Computed values

Within DFT (PBE), Al5NP3As (Cm) is found to have an average distance from the Al site to its first coordination shell of 2.282 Å.

Al2PCl2Br (P2/m) was studied in PBE+D3(BJ), where its average distance from the Al site to its first coordination shell equals 2.442 Å.